When ScAu2Zn [Fm-3m] is calculated with r2SCAN meta-GGA, the bulk modulus is 122 GPa.
We ran r2SCAN+rVV10 on CuRu2OI6 [P2/m] and found that its volume per atom is 29.3 Å^3/atom.
When tetragonal Lu4FeCo3C4 [P4_2/mmc] (double counting: fixed, bands: r2scan, kelvin: 600) is calculated with r2SCAN+DMFT at 600 K with a fixed double counting, paramagnetic, the band gap of the paramagnetic state from DMFT is 0.0 eV, the largest long-time local moment (z component, paramagnetic DMFT) is 1.06 μ_B and the largest single-axis instantaneous local moment from dynamical mean-field theory is 1.91 μ_B.
When rhombohedral MnAl3C3 [R3m] is calculated with r2SCAN meta-GGA, the calculated electronic band gap is 0.00 eV.
We ran r2SCAN meta-GGA on trigonal Y2TiAl [P3] (remark: the magnetic order is undecided) and found that its net magnetic moment μ is 0.17 μB per atom.
We ran r2SCAN meta-GGA on Sn2VO4 [P42/mbc] and found that its highest magnetic moment on any atom is 0.83 μ_B, its saturation magnetization is 0.00 T and its energy by which FM order is favored over the best competing order is -12 meV per magnetic atom.
We ran r2SCAN+rVV10 on 1T-HfTe2 [P-3m1] and found that its volume per atom is 30.9 Å^3/atom.
We ran r2SCAN meta-GGA on triclinic Ba3La2Sb4 [P-1] and found that its enthalpy of formation is -1.39 eV atom⁻¹.
We ran r2SCAN meta-GGA on Gd3Ni2Pb [Pmmn] and found that its mass density is 8.86 g cm⁻³, its decomposition energy ΔE_d (compound minus competing phases) is 145 meV/atom, its cohesive energy is 4.38 eV atom⁻¹ and its density of states at the Fermi energy is 0.47 per eV per atom.
When orthorhombic CuCrF8 [Cmcm] is calculated with r2SCAN+U+rVV10, the shear modulus of elasticity is 14 GPa and the elastic modulus (E) is 35 GPa.
When VO2(B) is calculated with r2SCAN+U, the highest magnetic moment on any atom is 1.05 μ_B, the saturation magnetization is 0.34 T, the modulus of the electron spin polarization P(E_F) is 100 % and the energy by which FM order is favored over the best competing order is 7 meV per magnetic atom.
When Co2GeO5 [R32] is calculated with r2SCAN+U, the enthalpy of formation is -1.41 eV atom⁻¹.
When tetragonal MnFe4N5 [I4/m] is calculated with r2SCAN+DMFT at 600 K, the smaller of the magnetic-ion shares of the valence and conduction band edge states in DMFT, taken as 0 when no gap exists or a wide band sets it is 0.00 %.
We ran r2SCAN meta-GGA on Sr2AgF7 [P21/c] and found that its mass density is 4.86 g cm⁻³, its decomposition energy ΔE_d (compound minus competing phases) is 22 meV/atom and its cohesive energy is 4.27 eV atom⁻¹.
We ran r2SCAN meta-GGA on triclinic CuHf2O5 [P1] and found that its net magnetic moment μ is 0.00 μB per atom.
When monoclinic Mn5Fe2S8 [Cm] is calculated with HSE06 hybrid DFT, the calculated electronic band gap is 1.98 eV.
When orthorhombic CsKCoH3 [Pnnm] is calculated with r2SCAN meta-GGA, the mass density is 2.70 g cm⁻³, the cohesive energy is 2.23 eV atom⁻¹ and the density of states at the Fermi energy is 0.21 per eV per atom.
When triclinic SnMo2Se5 [P-1] is calculated with r2SCAN+rVV10, the mass density is 6.50 g cm⁻³, the decomposition energy ΔE_d (compound minus competing phases) is 17 meV/atom and the cohesive energy is 4.29 eV atom⁻¹.
When rhombohedral YInSe2 [R-3m] is calculated with r2SCAN+rVV10, the bulk modulus is 43 GPa.
When monoclinic Ag3Ga2P3 [Pm] is calculated with r2SCAN+rVV10, the enthalpy of formation is -0.20 eV atom⁻¹.
We ran r2SCAN meta-GGA on trigonal CaMnZnP2 [P3m1] and found that its energy gain ΔE of the spin-spiral (SS) state vs. the lowest collinear state is 17.3 meV per magnetic atom, its twist rate of the spin spiral is 596 ° per nm, its pitch length of the magnetic spiral is 6 Å and its angular deviation δθ from collinearity for the nearest twisted spin pair in the magnetic spiral is 60 deg.
When W2O5I2 [C2/c] is calculated with r2SCAN+D4, the bulk modulus is 55 GPa.
We ran r2SCAN+U on trilayer nickelate La4Ni3O8 (remark: not an altermagnet) and found that its current spin polarization along the optimal direction is 0.00 %, its maximum altermagnetic splitting ΔE_max is 0.00 eV and its average altermagnetic spin splitting is 0.000 eV.
When CeNb2Sb4 [Pbcm] is calculated with the learned potential PET-OMATPES, at its own relaxed structure and not DFT's, the volume after relaxation with a machine learning potential is 25.25 Å^3/atom, the E_f (MLIP energies, MLIP-relaxed geometries) is -0.431 eV atom⁻¹ and the ML-potential decomposition energy (negative if stable, all structures relaxed with the same potential) is 214 meV/atom.
We ran r2SCAN+rVV10 on triclinic AuGeSe3 [P-1] and found that its volume per atom is 26.9 Å^3/atom.
When a (11-20) slab of hexagonal Fe4GeO8 [P6_3mc] is calculated with r2SCAN meta-GGA, the ionisation energy is 6.20 eV.
We ran r2SCAN+rVV10 on monoclinic SnTeO4 [C2] and found that its volume per atom is 13.2 Å^3/atom.
When ZnNbF6 [Pnma] is calculated with r2SCAN+rVV10, the enthalpy of formation is -3.02 eV atom⁻¹.
When ZrCo4Rh5 [P4/m] is calculated with r2SCAN meta-GGA, the enthalpy of formation is -0.19 eV atom⁻¹.
When tetragonal SrCa4Si2 [I4/mmm] is calculated with PET-OMat, harmonic, on a structure that the potential relaxed and DFT didn't, the lowest Γ-point optical phonon frequency from a machine-learned potential (negative if imaginary) is 8 cm^-1, the maximum phonon frequency at Γ from a machine-learned interatomic potential (no NAC) is 271 cm^-1, the MLIP-predicted frequency of the softest cell-doubling mode (negative for an unstable mode) is -39 cm^-1, the frequency of the most unstable phonon mode with a machine-learned interatomic potential (negative, or 0 if all modes are stable) is -39 cm^-1 and the maximum phonon frequency (machine-learning potential) is 271 cm^-1.
We ran r2SCAN meta-GGA on rhombohedral Ca5CdNiSe7 [R3m] and found that its net magnetic moment μ is 0.00 μB per atom.
When tetragonal CuFe2O4 is calculated with r2SCAN+U, the volume per atom is 10.6 Å^3/atom.